Within SCAN, tetragonal Ga₄SbAs₂P (P4̄2m, #111) (remark: doubtful: it includes the strain energy of another functional's geometry) is found to have a ΔE_mix vs. P4̄3m Ga₄As₃P and P4̄3m Ga₄Sb₃P of 22.42 meV atom⁻¹.